Simulation summary

At the PBE+D3(BJ) level, monoclinic ordered SnS<sub>1.5</sub>Se<sub>0.5</sub> [Cm, monoclinic] shows a total energy minus that of the Cm configuration in which 38% of pairs are unlike of 4.065 meV/atom.